We ran r2SCAN meta-GGA on Mg at the Hf position adjacent to S at the O position in monoclinic hafnium dioxide (charge 0, on the O site with 3 Hf at 2.04 to 2.14 Å) and found that its O Bader charge averaged over 2 atoms of the type with the lower signed value among 2 types 3.2 Å from the defect center is -1.35 e, its Bader charge on a single O atom at 3.2 Å from the defect centre, the higher of 2 distinct values there is -1.30 e, its Bader charge on a single O atom at 3.3 Å from the defect centre is -1.31 e, its Bader charge on a single Hf atom at 3.4 Å from the defect centre is 2.60 e, its Bader charge on a single O atom at 3.4 Å from the defect centre is -1.28 e and its Bader charge on a single O atom at 3.6 Å from the defect centre is -1.38 e.